DFT results

Q: What does r2SCAN give for Ta2V3Si3 [I4cm]?
A: The frequency shift per unit pressure of the highest Gamma-point phonon is 3.19 cm⁻¹ per GPa, the mode Grüneisen parameter γ_i for the highest zone-centre optical mode is 1.32, the dω/dP of the highest Raman-active mode is 3.19 cm⁻¹ per GPa, the lowest Grüneisen coefficient of Brillouin-zone-centre vibrations with frequencies exceeding 50 cm⁻¹ is 0.91, the B (hydrostatic compression) is 214 GPa and the ω_max(Γ) without LO-TO splitting is 519 cm^-1.

Q: What does r²SCAN+U+rVV10 give for hübnerite (MnWO4)?
A: The frequency shift per unit pressure of the highest Gamma-point phonon is 2.09 cm⁻¹ per GPa, the mode Grüneisen parameter γ_i for the highest zone-centre optical mode is 0.34, the dω/dP of the highest Raman-active mode is 2.09 cm⁻¹ per GPa, the lowest Grüneisen coefficient of Brillouin-zone-centre vibrations with frequencies exceeding 50 cm⁻¹ is -0.40, the B (hydrostatic compression) is 144 GPa and the ω_max(Γ) without LO-TO splitting is 873 cm^-1.
When it is measured, the highest zone-centre phonon is 885 cm⁻¹ (Raman and IR spectroscopy).

Q: What does r²SCAN+rVV10 give for Bi3SbS6 [P21/m]?
A: The frequency shift per unit pressure of the highest Gamma-point phonon is -3.21 cm⁻¹ per GPa, the mode Grüneisen parameter γ_i for the highest zone-centre optical mode is -0.34, the dω/dP of the highest Raman-active mode is -2.77 cm⁻¹ per GPa, the lowest Grüneisen coefficient of Brillouin-zone-centre vibrations with frequencies exceeding 50 cm⁻¹ is -0.34, the B (hydrostatic compression) is 32 GPa and the ω_max(Γ) without LO-TO splitting is 304 cm^-1.